Simulation summary

polar orthorhombic (Pca21) HfO2 with N on 3.12% of the anion sites and compensating vacancies on 1.56% of the O sites, (001) film at -2% biaxial strain, Hf32O61N2 cell by r²SCAN+rVV10 -> effective coordination number (ECN) of Hf 6.7, average bond length of Hf 2.115 Å, effective coordination number (ECN) of O 3.4, average bond length of O 2.113 Å, effective coordination number (ECN) of N 3.9, average bond length of N 2.105 Å
P21/c monoclinic HfO2 in which Se occupies 3.12% of the anion sites, stress-free, Hf32O62Se2 cell by r²SCAN+rVV10 -> effective coordination number (ECN) of Hf 6.6, average bond length of Hf 2.137 Å, effective coordination number (ECN) of O 3.4, average bond length of O 2.135 Å, effective coordination number (ECN) of Se 3.4, average bond length of Se 2.561 Å
orthorhombic antipolar polymorph of Hf0.5Zr0.5O2 with Pbca symmetry, clamped to the polar phase's (011) plane at +3% biaxial strain, in its own lowest orientation, one quasi-random Hf16Zr16O64 cell by r²SCAN+rVV10 -> effective coordination number (ECN) of Hf 6.8, average bond length of Hf 2.159 Å, effective coordination number (ECN) of Zr 6.8, average bond length of Zr 2.170 Å, effective coordination number (ECN) of O 3.4, average bond length of O 2.163 Å